Calculated properties

Calculations on CuVF4 (P21/c, no. 14) with r2SCAN+U yield a volume of 14 Å³ per atom.
With r²SCAN, we obtain for SrAg2SnO4 (Pbcm) a volume of 16 Å³ per atom.